* HfZr4N5 (No. 139), (110) in-plane biaxial strain of +2.25%: LDA (VWN) near-Fermi-level density of states (DOS, window half-width ≈ 0.2 eV) 0.337 states/eV per atom
* CaRh3Si2 (No. 191): MS1 cell volume per atom 16.1 Å³/atom
* Sr2Ti2Sb2OF2 (No. 139), (001) in-plane biaxial strain of +2.25%: PBEsol cell volume per atom 19.5 Å³/atom
* Ba4Sr3MgGe4 (No. 6), (001) in-plane biaxial strain of +1.5%: PBEsol cell volume per atom 33.6 Å³/atom